alpha-Al2O3 (space group R-3c, no. 167), Ge_Al–Zr_Al pair, charge -1, spin 1/2, about C3 symmetry, nucleus: Al with 6 O at 1.79 to 1.99 Å, 2.99 Å from the atom with the most spin, mean of 3 alike | r2SCAN on HSE06 geometries (remark: the isotropic part lacks core polarization) | ²⁷Al isotropic hyperfine coupling constant: 4.27 MHz | ²⁷Al dipolar hyperfine coupling b (A∥ = a_iso + 2b): 0.41 MHz